Computed values

BiNa$_2$SbSe$_4$ [P2/m, no. 10]; HSE; calculated density: 5.451 g/cm³; ⟨d$_{NN}$⟩: 2.933 Å; a-axis lattice constant: 7.189 Å; cell parameter along the b axis: 4.153 Å; unit cell dimension c: 7.462 Å; ∠(a, c) of the conventional cell: 108.7 degrees
BiCdSbTe [R3m, no. 160]; r²SCAN; calculated density: 5.983 g/cm³; ⟨d$_{NN}$⟩: 2.870 Å; a-axis lattice constant: 4.502 Å; unit cell dimension c: 27.07 Å; ⟨d⟩ from the Bi site to its 4 NNs: 3.160 Å
BaGeSi$_2$Zn$_4$ [P4/mmm, no. 123]; GGA-PBEsol; calculated density: 5.822 g/cm³; ⟨d$_{NN}$⟩: 2.618 Å; a-axis lattice constant: 4.435 Å; unit cell dimension c: 7.651 Å; ⟨d⟩ from the Zn site to its 4 NNs: 2.574 Å
AgSi$_2$SrZn$_2$ [P$\bar{3}$m1, no. 164]; GGA-PBEsol; calculated density: 5.650 g/cm³; ⟨d$_{NN}$⟩: 2.626 Å; a-axis lattice constant: 4.220 Å; unit cell dimension c: 7.287 Å; ⟨d⟩ from the Ag site to its 12 NNs: 2.853 Å
Sn3SeTe2 [P-3m1]; r²SCAN; calculated density: 6.264 g/cm³; ⟨d$_{NN}$⟩: 3.103 Å; a-axis lattice constant: 4.408 Å; unit cell dimension c: 10.87 Å; ⟨d⟩ from the Sn site to its 6 NNs: 3.126 Å
spinel MgIn2O4 [Fd-3m]; r²SCAN; calculated density: 5.902 g/cm³; ⟨d$_{NN}$⟩: 2.074 Å; a-axis lattice constant: 8.944 Å; average distance from Mg to its 4 nearest neighbors: 2.031 Å [lab value: a = 8.81 Å (spinel, inverse spinel)]
InPdRhZn [F$\bar{4}$3m, no. 216]; r²SCAN; calculated density: 10.57 g/cm³; ⟨d$_{NN}$⟩: 2.709 Å; a-axis lattice constant: 6.255 Å; ⟨d⟩ from the In site to its 8 NNs: 2.709 Å
Ge$_4$S$_3$Se$_2$Sr [Immm, no. 71]; r²SCAN; calculated density: 4.642 g/cm³; ⟨d$_{NN}$⟩: 2.742 Å; a-axis lattice constant: 3.981 Å; cell parameter along the b axis: 5.647 Å; unit cell dimension c: 20.12 Å; ⟨d⟩ from the Ge site to its 6 NNs: 2.799 Å
TaHfV2N4 [Pmm2]; r²SCAN; calculated density: 10.72 g/cm³; ⟨d$_{NN}$⟩: 2.134 Å; a-axis lattice constant: 2.897 Å; cell parameter along the b axis: 5.540 Å; unit cell dimension c: 4.994 Å; ⟨d⟩ from the Hf site to its 6 NNs: 2.204 Å
C$_4$Mo$_3$Ti$_4$Zr [R3m, no. 160]; r²SCAN; calculated density: 6.449 g/cm³; ⟨d$_{NN}$⟩: 2.115 Å; a-axis lattice constant: 6.086 Å; unit cell dimension c: 14.90 Å; ⟨d⟩ from the Zr site to its 3 NNs: 2.290 Å
Al$_2$BaZn$_2$ [I4/mmm, no. 139]; GGA-PBEsol; calculated density: 4.969 g/cm³; ⟨d$_{NN}$⟩: 2.785 Å; a-axis lattice constant: 4.345 Å; unit cell dimension c: 11.40 Å; ⟨d⟩ from the Zn site to its 4 NNs: 2.643 Å
ordered InAs$_{0.4}$P$_{0.6}$ [R3m, no. 160]; r²SCAN; calculated density: 5.056 g/cm³; ⟨d$_{NN}$⟩: 2.579 Å; a-axis lattice constant: 4.234 Å; unit cell dimension c: 51.84 Å; ⟨d⟩ from the In site to its 4 NNs: 2.593 Å
Br$_3$ClCsCu$_2$Tl [P1, no. 1]; r²SCAN; calculated density: 4.504 g/cm³; ⟨d$_{NN}$⟩: 2.475 Å; a-axis lattice constant: 6.751 Å; cell parameter along the b axis: 7.048 Å; unit cell dimension c: 7.173 Å; ⟨d$_{NN}$⟩ for Cl: 2.125 Å
ordered In$_{0.2}$Ga$_{0.8}$P [Imm2, no. 44]; r²SCAN; calculated density: 4.284 g/cm³; ⟨d$_{NN}$⟩: 2.376 Å; a-axis lattice constant: 3.913 Å; cell parameter along the b axis: 19.61 Å; unit cell dimension c: 5.544 Å; average distance from P to its 4 nearest neighbors: 2.401 Å
NbC [Pm-3m]; r²SCAN; calculated density: 6.255 g/cm³; ⟨d$_{NN}$⟩: 2.186 Å; a-axis lattice constant: 4.372 Å; ⟨d⟩ from the C site to its 4 NNs: 2.186 Å [lab value: NbC (cubic, Fm-3m): density 7.82 g/cm³ (theoretical (fully dense))]
CaIPSr [R3m, no. 160]; r²SCAN; calculated density: 3.670 g/cm³; ⟨d$_{NN}$⟩: 3.052 Å; a-axis lattice constant: 4.418 Å; unit cell dimension c: 22.93 Å; ⟨d⟩ from the P site to its 6 NNs: 2.944 Å
PdAuZn [I4mm]; r²SCAN; calculated density: 13.43 g/cm³; ⟨d$_{NN}$⟩: 2.628 Å
InN$_4$Sc$_2$Y [P4mm, no. 99]; r²SCAN; calculated density: 5.736 g/cm³; ⟨d$_{NN}$⟩: 2.244 Å; a-axis lattice constant: 3.294 Å; unit cell dimension c: 9.328 Å; ⟨d⟩ from the Y site to its 6 NNs: 2.364 Å
Ge$_4$PdPt$_3$Ti$_4$ [P$\bar{4}$3m, no. 215]; r²SCAN; calculated density: 9.298 g/cm³; ⟨d$_{NN}$⟩: 2.566 Å; a-axis lattice constant: 5.940 Å; average distance from Pt to its 8 nearest neighbors: 2.575 Å; average distance from Pd to its 8 nearest neighbors: 2.565 Å
Bi$_2$Ga$_2$InP [P3m1, no. 156]; r²SCAN; calculated density: 6.514 g/cm³; ⟨d$_{NN}$⟩: 2.601 Å; a-axis lattice constant: 4.362 Å; unit cell dimension c: 10.88 Å; ⟨d⟩ from the Bi site to its 4 NNs: 2.782 Å
Heusler Co$_2$MnSb; r²SCAN; calculated density: 9.180 g/cm³; ⟨d$_{NN}$⟩: 2.587 Å; a-axis lattice constant: 5.973 Å; ⟨d⟩ from the Sb site to its 8 NNs: 2.587 Å
GeMgO$_3$ [C2/m, no. 12]; r²SCAN; calculated density: 4.451 g/cm³; ⟨d$_{NN}$⟩: 1.801 Å; a-axis lattice constant: 12.60 Å; cell parameter along the b axis: 3.030 Å; unit cell dimension c: 5.794 Å; ∠(a, c) of the conventional cell: 102.0 degrees [lab value: GeMgO3 (ilmenite, R-3): density 4.97 g/cm³]
Br$_3$Rb [P$\bar{1}$, no. 2]; HSE; calculated density: 2.980 g/cm³; ⟨d$_{NN}$⟩: 2.779 Å; a-axis lattice constant: 6.993 Å; cell parameter along the b axis: 7.115 Å; unit cell dimension c: 8.515 Å; ⟨d⟩ from the Rb site to its 8 NNs: 3.607 Å
AlTi$_2$ [P6$_3$/mmc, no. 194]; r²SCAN; calculated density: 4.128 g/cm³; ⟨d$_{NN}$⟩: 2.669 Å; a-axis lattice constant: 4.543 Å; unit cell dimension c: 5.523 Å; ⟨d⟩ from the Al site to its 11 NNs: 2.834 Å
PbTe [P63/mmc]; GGA-PBEsol; calculated density: 8.189 g/cm³; ⟨d$_{NN}$⟩: 3.242 Å; a-axis lattice constant: 4.467 Å; unit cell dimension c: 7.856 Å; ⟨d⟩ from the Pb site to its 8 NNs: 3.413 Å [lab value: PbTe (halite type, Fm-3m): density 8.27 g/cm³ (X-ray density)]
InPt$_2$Zn [Pmmm, no. 47]; r²SCAN; calculated density: 14.91 g/cm³; ⟨d$_{NN}$⟩: 2.762 Å; a-axis lattice constant: 2.934 Å; cell parameter along the b axis: 3.718 Å; unit cell dimension c: 5.825 Å; ⟨d⟩ from the In site to its 12 NNs: 2.853 Å
Ba2AlAu [P3m1]; r²SCAN; calculated density: 4.985 g/cm³; ⟨d$_{NN}$⟩: 2.940 Å; a-axis lattice constant: 4.499 Å; unit cell dimension c: 9.474 Å; ⟨d⟩ from the Al site to its 3 NNs: 2.644 Å
Au2Cu2SnIn [I4mm]; r²SCAN; calculated density: 11.69 g/cm³; ⟨d$_{NN}$⟩: 2.690 Å; a-axis lattice constant: 4.037 Å; unit cell dimension c: 13.16 Å; ⟨d⟩ from the In site to its 9 NNs: 2.875 Å
MgPb5 [P-62m]; GGA-PBEsol; calculated density: 10.24 g/cm³; ⟨d$_{NN}$⟩: 3.393 Å; a-axis lattice constant: 5.918 Å; unit cell dimension c: 5.669 Å; ⟨d⟩ from the Pb site to its 12 NNs: 3.437 Å
AuIn$_5$Sc [P4/mmm, no. 123]; r²SCAN; calculated density: 8.270 g/cm³; ⟨d$_{NN}$⟩: 2.933 Å; a-axis lattice constant: 4.726 Å; unit cell dimension c: 7.335 Å; ⟨d⟩ from the Au site to its 8 NNs: 2.847 Å
Li$_2$P$_2$Rb$_2$Sr [R$\bar{3}$m, no. 166]; r²SCAN; calculated density: 2.341 g/cm³; ⟨d$_{NN}$⟩: 2.921 Å; a-axis lattice constant: 4.527 Å; unit cell dimension c: 40.09 Å; ⟨d⟩ from the Rb site to its 11 NNs: 3.884 Å
PtRu [P$\bar{6}$m2, no. 187]; r²SCAN; calculated density: 17.05 g/cm³; ⟨d$_{NN}$⟩: 2.709 Å; a-axis lattice constant: 2.757 Å; unit cell dimension c: 4.384 Å; ⟨d⟩ from the Pt site to its 12 NNs: 2.733 Å